crystal  space group  functional  calculated band gap [eV]
I4 K2 Zn1  No. 11  r²SCAN+rVV10  3.63